Computed values

LuSc₃S₄ (No. 221) by DFT (PBE) → formation enthalpy -1.87 eV atom⁻¹
SnSSe (No. 8) by optB88-vdW (remark: doubtful: it includes the strain energy of another functional's geometry) → formation enthalpy -0.44 eV atom⁻¹
Hf₃S₃Te₂Se (No. 157) by DFT (r2SCAN) (remark: doubtful: it includes the strain energy of another functional's geometry) → formation enthalpy -1.48 eV atom⁻¹
Ba3SnO5 (I4/mcm) by DFT (PBEsol) → formation enthalpy -2.38 eV atom⁻¹
MgHg₃Ge₂Se₈ (No. 5) by WC (remark: doubtful: it includes the strain energy of another functional's geometry) → formation enthalpy -0.36 eV atom⁻¹
TiO₂ (No. 62) by DFT (r2SCAN) (remark: doubtful: it includes the strain energy of another functional's geometry) → formation enthalpy -3.29 eV atom⁻¹ [observed: TiO2 (rutile, P42/mnm): formation enthalpy = -945 kJ/mol, or -3.26 eV/atom (298 K)]
ZrTiSi2 (Pmn21) by DFT (PBE) → formation enthalpy -0.84 eV atom⁻¹
SnCSi₄ (No. 8) by DFT (r2SCAN) → formation enthalpy 0.46 eV atom⁻¹
SnPb3O4 (I4mm), sheet, 1 layer by r²SCAN+rVV10 → formation enthalpy -1.31 eV atom⁻¹
W₂P₃N (No. 8) by PET-OMat-S (machine-learned potential) → formation enthalpy -0.17 eV atom⁻¹
CoPdGe₂ (No. 4) by DFT (PBEsol) → formation enthalpy -0.27 eV atom⁻¹
Mo₄S₄SeTe₃ (No. 156) by DFT (LDA) → formation enthalpy -0.65 eV atom⁻¹
Na2LiS3 (Amm2) by PET-OMat-S (machine-learned potential) → formation enthalpy -0.83 eV atom⁻¹
Ge₃Si₃N₈ (No. 44) by PET-MAD-S 1.6 (machine-learned potential) → formation enthalpy -0.58 eV atom⁻¹
In2AlAs2Sb (P3m1) by DFT (PBEsol) → formation enthalpy -0.16 eV atom⁻¹
Cd₃HgZnTe₅ (No. 1) by optB88-vdW (remark: doubtful: it includes the strain energy of another functional's geometry) → formation enthalpy -0.32 eV atom⁻¹
ZnAl₃C₃ (No. 160) by DFT (LDA) (remark: doubtful: it includes the strain energy of another functional's geometry) → formation enthalpy 0.21 eV atom⁻¹
In2Al8P5SbAs4 (Cm) by DFT (PBEsol) → formation enthalpy -0.39 eV atom⁻¹
La₂Pd₄Zn₃Ge₃ (No. 191) by DFT (PBE) (remark: doubtful: it includes the strain energy of another functional's geometry) → formation enthalpy -0.61 eV atom⁻¹
ThCo2As2 (P4/nmm) by DFT (PBEsol) → formation enthalpy -0.86 eV atom⁻¹
SnPb₂Se₂Te (No. 71) by DFT (r2SCAN) (remark: doubtful: it includes the strain energy of another functional's geometry) → formation enthalpy -0.50 eV atom⁻¹
Si₃Ge₅ (No. 215) by DFT (LDA) → formation enthalpy 0.02 eV atom⁻¹
CdHg2Te3 (Imm2) by DFT (PBE) (remark: doubtful: it includes the strain energy of another functional's geometry) → formation enthalpy -0.24 eV atom⁻¹
Ge2Sb4SeTe7 (Cm), sheet, 1 layer by r²SCAN+rVV10 → formation enthalpy -0.07 eV atom⁻¹
TlIn₂P₃ (No. 156) by DFT (r2SCAN) (remark: doubtful: it includes the strain energy of another functional's geometry) → formation enthalpy -0.20 eV atom⁻¹
tetragonal GeS₂ (No. 122) by DFT (PBEsol) → formation enthalpy -0.34 eV atom⁻¹ [observed: GeS2 (phase not stated): formation enthalpy = -125.4 kJ/mol, or -0.4332 eV/atom (298 K)]
GeBiSbTe₄ (No. 11), two-dimensional (2D) nanosheet, 1-layer-thick film by rev-vdW-DF2 → formation enthalpy -0.10 eV atom⁻¹
15R-ZnS (R3m) by PBE+D3 (remark: doubtful: it includes the strain energy of another functional's geometry) → formation enthalpy -0.95 eV atom⁻¹ [observed: ZnS (phase not stated): formation enthalpy = -1.068 eV/atom (298 K)]
Sn₂Si₂GeC₃ (No. 160) by DFT (PBE) → formation enthalpy 0.38 eV atom⁻¹
Ta₃CN₂ (No. 155) by LAK → formation enthalpy -0.93 eV atom⁻¹
rhombohedral Ni₃C by DFT (PBE) (remark: doubtful: it includes the strain energy of another functional's geometry) → formation enthalpy 0.04 eV atom⁻¹ [observed: Ni3C (hexagonal, R-3c): formation enthalpy = 0.0933 eV/atom (298 K)]
Sc₁₀InGaN₁₂ (No. 12) by DFT (LDA) (remark: doubtful: it includes the strain energy of another functional's geometry) → formation enthalpy -2.16 eV atom⁻¹